Simulation summary

According to r2SCAN meta-GGA, a Ga dangling bond (backed by three N) with added SH near the interface of SiO2 on the polar faces of GaN (0.7 Å into the GaN from interface 1, the Ga face, (0001), of GaN against SiO2) (remark: one site in one model; the passivant also bonds to other atoms; its depth differs with its charge; this method missed its lab check) has a S–H bond length in charge state 0 of 1.402 Å, a harmonic S-H stretch wavenumber, charge state 0 of 1864 cm-1 and a harmonic S–²H stretching frequency, charge state 0 of 1338 cm-1.